Simulation summary

compound & case & method & remark & result \\
\hline
amorphous oxide with a metal composition of In:Ga:Zn = 2:1:3 & O atom (neighbours In at 2.08 Å (which has 5 O), In at 2.09 Å (4 O), In at 2.18 Å (6 O); 2.61 Å from the defect) at an O vacancy (charge 0; the missing O was bonded to 3 In and 1 Zn; nearest metals In at 1.7 Å, Zn at 1.9 Å, In at 2.5 Å, In at 2.6 Å and In at 3.2 Å), 1 eV smearing, energy calibration from the experimental ZnO peak position & r²SCAN with a full core hole & such values missed their lab check; a learned potential made the glass; includes a lasting rearrangement of the glass & O K-edge XANES onset energy at σ = 0.25 Mb 530.70 eV; center of mass of the O K-edge XAS spectrum between 528 and 548 eV 538.54 eV; photon energy of the 1st of 3 absorption maxima at the oxygen K edge 533.0 eV; energy of the 2nd of 3 peaks in the O K-edge XANES 537.7 eV; hν at O K-edge XAS peak 3 of 3 539.3 eV \\
α-cristobalite SiO2(101) with 4.9 single silanols per nm² & band of the Hf-H stretch of HfH bonded to four O (one mode per cell) at the reacting site after the step O-Hf(OMe)3* → O-HfH(OMe)2* + H2C=O (earlier: Hf(OMe)4 monomer binds at O-H and loses OMe as MeOH), 1.6 nm² cell & r²SCAN+rVV10 & not checked against measurements; the product may have lower forms & surface-normal component of the infrared intensity per cell 190 km/mol \\
Mg at the Σ3 (111)[1-10] symmetric tilt grain boundary in bcc W & substituting for W 2.9 Å from the boundary plane, one solute atom per 0.70 nm² & r2SCAN & this method missed its lab check & segregation energy relative to a substitutional site in bulk W (negative = favorable segregation) 0.21 eV \\
aqueous-phase scission of the silicon–oxygen bond in Si(OSiH3)F2-OSiH3 (a molecular model for SiO2) by the HF2⁻ ion & 2 extra explicit H2O, [etchant] = 1 M, associative pathway & r²SCAN-D4/SMD//B3LYP-D4 & this method missed its lab check & ΔG‡ of TS4 (Si–O bond scission) measured from the separated reactants at 25 °C 1.9 kJ/mol; free energy of the product complex with respect to the isolated reactants at 25 °C -12.6 kJ/mol \\
MgZnO2 (Pmc21) with 12.5% of the Zn sites occupied by Al (2.6×10²¹ cm⁻³) & chemically ordered alloy, periodic neutral impurities, r2SCAN lattice of the undoped host, spin-orbit coupling neglected & TASK on r²SCAN geometries & not checked against measurements & EF − EC 1.474 eV \\
4H-CSi & substitutional Au on the Si site, 4H polytype, charge 0, spin 3/2, on the hexagonal site of Si, about C3v symmetry, nucleus: C with 4 Si at 1.87 to 1.89 Å, 4.8 Å from the atom with the most spin, mean of 3 alike & PBEsol on HSE06 geometries & - & isotropic ¹³C hyperfine coupling constant 3.48 MHz; dipolar ¹³C hyperfine coupling constant T (A∥ = a_iso + 2T) 1.05 MHz; spin density integrated over the atom's Voronoi cell 0.029 electrons \\
amorphous SiO2 between Mo(110) electrodes with 1.8 more O per nm² & Mo atom (bonded to 1 F at 2.14 Å, 1 O at 2.22 Å and 8 Mo at 2.65 to 3.17 Å; bonded to the added F; in the electrode's outer plane) at interstitial F (1.7 Å into the amorphous SiO2 from the electrode's outer plane) in a stack & r²SCAN ΔSCF & atoms' shifts narrowly missed their lab check; one small model of the interface; the stack has a lower, rebuilt form & Mo 3d5/2 BE (vs. EF, calibrated to one measured line) 228.25 eV; Mo 3d binding energy shift with respect to the average peak position within the electrode without the defect 0.18 eV \\
reactant complex of the gas-phase protolysis ScCp2Cl + HCOOH → Sc(HCOO)Cp2 + HCl & multiplicity: singlet & ωB97X-D3(BJ) & - & ΔS with respect to the free reactants at 298 K and 1 bar -180.3 J/(mol K); Hirshfeld fragment charge (first reactant) -0.11 e \\